Computed values

* RhO + O⁺ dissociation channel of isolated RhO2⁺: ωB97M-V//ωB97X-D3(BJ) (remark: not checked against measurements; unsure, as CCSD(T) disagrees; the double hybrid and the other functionals disagree; spin-contaminated) 0 K dissociation energy 7.56 eV
* aqueous half-reaction [Pd(OH)3(H2O)3]⁺ + 2 H⁺ + 2 e⁻ ⇌ [Pd(OH)(H2O)3]⁺ + 2 H2O: r²SCAN-D4/SMD//B3LYP-D4 with 12 explicit outer waters (remark: the method's mean absolute error on like measurements is 0.30 V) standard reduction potential on the SHE scale 1.10 V
* amorphous ternary oxide containing gallium and zinc in a mole ratio of 1 to 5, O atom (bonded to 4 Zn at 1.90 to 2.03 Å), quenched sample no. 1, free of defects: DFT (r2SCAN) (remark: such values missed their lab check; a learned potential made the glass; the sign means little, as η is near 1) ¹⁷O quadrupolar coupling constant C_Q -1.83 MHz, EFG asymmetry parameter η 0.97
* 4H-silicon carbide [#186], N-O pair (NC–OC), 4H polytype, charge 0, spin 1/2, on the hexagonal site of C and the quasi-cubic site of C, about Cs symmetry, nucleus: C with 4 Si at 1.89 to 1.91 Å, 3.4 Å from the atom with the most spin: hybrid DFT (HSE06) (remark: this charge is never the stable one) isotropic HFCC for ¹³C 12.2 MHz, ¹³C anisotropic hyperfine parameter b (A∥ = a + 2b) 0.35 MHz, net spin within the atom's Voronoi cell 0.002 electrons, integrated s spin density inside the atomic PAW sphere 0.002 electrons
* HfO2 (polar orthorhombic, No. 29) doped with Sc and P on 9.38% and 9.38% of the cation sites respectively, 0 GPa, Hf26Sc3P3O64 quasirandom supercell, single configuration: DFT (r2SCAN) (remark: not checked against measurements) polycrystalline bulk modulus in the Hill approximation 160 GPa, Hill shear modulus, G_H 77 GPa
* amorphous InGaZnO_x (In/Ga/Zn molar ratio 2/1/2), O atom (neighbours Zn at 1.93 Å (which has 5 O), Zn at 1.95 Å (4 O), Zn at 1.97 Å (4 O)), sample 4, generated by quenching, no defect introduced, smeared by 1 eV, energy axis anchored to the peak position measured for ZnO: LAK with a full core hole on r²SCAN geometries (remark: not checked against measurements; a learned potential made the glass) oxygen K-edge photoabsorption cross section at peak 1 of 2 1.20 Mb, cross section at the 2nd of 2 maxima in the O K-edge NEXAFS 0.36 Mb
* bare Ru(0001), reaction Hf(NEtMe)4 → C12H31HfN4* + H* (by C-H scission; Hf(NEtMe)4 = tetrakis(ethylmethylamido)hafnium) at a full inhibitor layer of ethanol (bound by EtOH → C2H5O* + ½ H2; 5.7 per nm²), less one molecule per cell,, 1.57 nm² cell: r²SCAN+rVV10 TS bond length of the reacting C–H pair 1.59 Å, TS bond length of the reacting H–Ru pair 1.68 Å, TS bond length of the reacting C–Ru pair 2.27 Å
* copper dialuminide (CuAl2) [#140], Ni diffusion by exchange with a vacancy, Al-site substitutional–vacancy pair, vacancy also on the Al site: DFT (r2SCAN) (remark: not checked against measurements) solute–vacancy binding energy (positive = attractive) 0.18 eV
* reaction Rh(EtCp)(CO)* → Rh(CO)* + (EtCp)* on Rh(111): harmonic transition-state theory on rev-vdW-DF2 (remark: this method missed its lab check on barriers; DFT didn't follow the whole path) log₁₀ of the forward rate constant k_f (s⁻¹) at 200 °C 6.6, log₁₀ of the forward rate constant k_f (s⁻¹) at 300 °C 7.7, log₁₀ of the forward rate constant k_f (s⁻¹) at 400 °C 8.4, log10 of the backward rate constant in site⁻¹ s⁻¹ at 300 °C and unit coverages 7.4
* HfAl [#63], 0.2 at.% Hf-rich: r²SCAN + dilute-defect thermodynamics (remark: this method missed its lab check on diffusion in compounds; a lower path may exist) Q_eff ∥ a (300 °C, Al antisite-vacancy pair, formation + migration) 7.94 eV, total effective activation energy along a for diffusion by vacancy pairs (divacancies) at 300 °C, formation plus migration 5.54 eV
* an extra C atom in amorphous WSi2, mean over cells, no tunneling: r²SCAN + harmonic transition-state theory (remark: not checked against measurements; a cell of the glass isn't fully settled; for H in metallic glasses such barriers are mostly above the measured ones; a learned potential made the glass; may be off by several orders of magnitude) log₁₀(D/m² s⁻¹) at 25 °C -42.1, log₁₀(D/m² s⁻¹) at 100 °C -35.0, log₁₀(D/m² s⁻¹) at 400 °C -22.3
* amorphous SiO2 surface with an OH density of 4.1 nm⁻², reaction O-H* + GeH4 → O-GeH3* + H2, lateral cell area: 1.45 nm²: r²SCAN+rVV10 (remark: this method missed its lab check on barriers; one patch of a glass that a learned potential made; the slab has a lower form) transition-state level, with the zero of energy at the separated reactants 1.39 eV
* YNi2 [#227], crystal structure from r2SCAN: LAK + Boltzmann transport with a constant mean free path (remark: not checked against measurements) orbital contribution to the transverse MR ratio (3-axis avg., B·λ = 100 T·nm) 2.7 %, orbital contribution to the transverse MR ratio (3-axis avg., B·λ = 1000 T·nm) 62 %, orbital Δρ/ρ (B ∥ I, three-axis average, Bℓ = 100 T nm) 0.80 %, orbital Δρ/ρ (B ∥ I, three-axis average, Bℓ = 1000 T nm) 14 %
* β-MoSi2 [P6222], interstitial Al: r²SCAN with HSE06 band edges (remark: an unsure finite-size correction; a charge may not be stable; a lower state may be missing; the guest may have taken a host atom's site; this method missed its lab check on levels) ZPL energy for electron capture by the +2 charge state 0.28 eV, relaxation energy E_rel (electron capture, initial charge +2) 0.08 eV, emission FWHM at 300 K for electron capture in charge state +2 0.15 eV
* c-silicon, Y at an interstitial site (Y_i), charge +1, spin 1, about C3v symmetry, nucleus: Si with 4 Si at 2.35 to 2.36 Å, 5.99 Å from the atom with the most spin, mean of 3 alike: hybrid DFT (HSE06) (remark: the ground state is unsure; the isotropic part lacks core polarization) ²⁹Si Fermi contact term -10.3 MHz, ²⁹Si dipolar hyperfine coupling T (A∥ = a_iso + 2T) -0.19 MHz
* the reaction IrO(cod)* → IrO* + cod* on Ir(211), cod: 1,5-cyclooctadiene: harmonic transition-state theory on optB88-vdW//rev-vdW-DF2 (remark: the same calculation in rev-vdW-DF2 missed its lab check on barriers) log₁₀ of the forward rate constant k_f (s⁻¹) at 200 °C 4.8, log₁₀ of the forward rate constant k_f (s⁻¹) at 300 °C 6.4, log₁₀ of the forward rate constant k_f (s⁻¹) at 400 °C 7.5, log10 of the backward rate constant in site⁻¹ s⁻¹ at 300 °C and unit coverages -0.3
* sinoite (disilicon dinitride oxide), F-vacancy pair (FO–VSi), lowest-energy configuration for each charge state: DFT (r2SCAN) (remark: the supercell may bias an open shell's anisotropy; not checked against measurements) strain derivative of the defect formation energy, dE_f/dε, for biaxial tension in the (001) plane, q = -1, E_F at the VBM -81 meV/%, slope of defect formation energy vs. tensile strain, uniaxial stress along [100], charge -1, Fermi level at the valence band edge -69 meV/%
* charge-compensated Y/Ga co-doped polar orthorhombic Hf0.5Zr0.5O2 (Pca2_1) with Y on 3.12% and Ga on 3.12% of cation sites and vacancies on 1.56% of O sites, unstressed, one Hf15Zr15YGaO63 special quasi-random structure, single-domain, long axis labelled 1, positive 3 along the polarization relative to the fluorite parent phase: hybrid DFT (HSE06) (remark: not checked against measurements) d33 piezoelectric coefficient -1.2 pm/V, d31 piezoelectric coefficient -3.9 pm/V, d32 piezoelectric coefficient -1.8 pm/V, d15 piezoelectric coefficient -3.3 pm/V, d24 piezoelectric coefficient 7.7 pm/V, effective d33,f of a film clamped by its substrate, along c -2.74 pm/V
* titanium disilicide (TiSi2) [#70], migration of the N interstitial: RPBE on rescaled r²SCAN geometries (remark: not checked against measurements) migration barrier for 3D diffusion without ZPE correction 0.88 eV, 3D diffusion barrier with r2SCAN zero-point correction 0.84 eV
* the gas-phase reaction Si(NMe2)3(OSiH3) → Si(NMe2)2(OSiH3) + NMe2: ωB97M-V//PBE0-D3(BJ) (remark: not checked against measurements) ΔH_diss(298 K) of the bond 429.0 kJ mol⁻¹, reaction free energy at 298 K and 1 bar 368 kJ mol⁻¹, reaction free energy at 500 K and 1 bar 327 kJ mol⁻¹, reaction free energy at 700 K and 1 bar 286 kJ mol⁻¹
* gas-phase dissociative electron attachment e⁻ + Sn(OH)(dmap) → Sn(dmap) + OH⁻, dmap: 1-dimethylamino-2-propoxo: PBE0-D3(BJ)//ωB97X-D3(BJ) (remark: not checked against measurements) 0 K thermochemical limit for the reaction 2.40 eV
* free-standing (011) slab of polar orthorhombic (Pca21) Hf0.5Zr0.5O2 with 6 cation layers, c as the polar axis, Hf and Zr alternating plane by plane, 37 Å² slab cell with 1 × (F replacing O on its negative face plus F⁻ added on its positive face): r²SCAN+rVV10 (remark: not checked against measurements; the k-mesh can miss a band edge) E_vac − E_CBM(bulk) at the positive polar face 3.96 eV, E_vac − E_CBM(bulk) at the negative polar face 2.06 eV
* low-density amorphous InGaZnO4 (4.75 g/cm³), O atom (bonded to 3 Ga at 1.87 to 1.96 Å), quenched sample no. 7, free of defects: DFT (r2SCAN) (remark: such values missed their lab check; a learned potential made the glass) ¹⁷O quadrupolar coupling constant C_Q 5.14 MHz, EFG asymmetry parameter η 0.14
* HfF4 (amorphous), reaction Hf* + 4 F* + HNMe2(g) → Hf vacancy + HfF3(NMe2)(g) + HF(g) at a top Hf atom (originally bonded to 6 F), lateral cell area of 1.39 nm²: RPBE//r²SCAN+rVV10 (remark: r2SCAN+rVV10 missed its lab check on which materials etch; one site of one small amorphous model) net reaction energy per atom removed 1.88 eV